Computed values

Crystal; Symmetry; Case; Theory; Result
Ca10(AsO4)6S; P-3; -; r2SCAN; mh* (ab plane) 18 m0
C17H15IO2S; P-1; -; r2SCAN+rVV10; "distance to the convex hull 198 meV/atom; cohesive energy per atom 4.98 eV per atom; ρ_calc 1.86 g cm⁻³; formation energy per atom including spin-orbit coupling -0.082 eV per atom"
FrMnP; P4/nmm; -; r2SCAN+rVV10; abs(m_spin) on Mn (SOC) 3.86 μ_B
Sc3GeN; P4/mbm; -; r2SCAN; "mean Bader atomic volume of scandium 11.5 Å³; mean Bader atomic volume of germanium 33.7 Å³; mean Bader atomic volume of nitrogen 14.3 Å³"
ordered Rb1.5Li0.5CrO4; P-3m1; -; r2SCAN; CBM effective mass 9.50 m0
Co3NiAl4; P4/mmm; -; r2SCAN; "d ln μ/d ln V of the magnetic moment μ 2.83; bulk modulus (K) 177 GPa"
Li3YSe3; R-3; -; HSE06; "calculated min. direct gap 3.80 eV; calculated Eg^SOC 3.32 eV"
C5H5BClNO2; P21/c; -; r2SCAN+rVV10; "hole eff. mass (b direction) 9.4 m0; effective mass of holes at 18° to the a-axis 16 m0"
Zn8Si; I4/mmm; -; r2SCAN; "mean Bader charge on zinc atoms 0.05 e; mean Bader charge on silicon atoms -0.44 e"
CuAu6Ga; I4/mmm; -; r2SCAN; "3d orbital population per Cu atom (occupied states) 9.8; band center ε_3d − EF of occupied Cu states -2.71 eV; 5d orbital population per Au atom (occupied states) 9.7; band center ε_5d − EF of occupied Au states -4.61 eV; 4s orbital population per Ga atom (occupied states) 1.4; band center ε_4s − EF of occupied Ga states -7.29 eV"
Y3Mg3Ir2Pt; P-62m; -; r2SCAN; "small-sphere absorption in water over the 400–700 nm range 16 μm²/μm³; small-sphere absorption in water over the 700–1350 nm range 4.4 μm²/μm³"
Ga; Cmcm; -; r2SCAN; "interband imaginary permittivity ε″ at 3 eV 12; interband imaginary permittivity ε″ at 5 eV 1.6"
Ca2Ni6P3; P-62m; -; r2SCAN; ρ × λ (worst axis) 24.2 ×10⁻¹⁶ Ω m²
LiSn3Sb(PO4)6; R3; recoil-free γ-ray resonance absorption by antimony-121; r2SCAN; "Sb isomer shift δ (vs. InSb) 9.83 mm/s; Mössbauer quadrupole coupling of antimony -0.17 mm/s; principal EFG component Vzz at the Sb site 0.38 ×10²¹ V/m²; quadrupole asymmetry parameter for antimony 0.00"
HfNb4In; Cmmm; -; r2SCAN; cell volume per atom 19.5 Å³ per atom
ScRuIn2; Cmcm; -; r2SCAN; "real part of the dielectric function at 633 nm 5.9; absorptive part ε2 of the complex permittivity for 633 nm light 23"